Calculated properties

monoclinic lutetium gallium aluminum oxide (LuGaAl2O6) [No. 8] was studied in DFT (PBEsol), where its average distance from the Lu site to its 6 nearest neighbors equals 2.184 Å.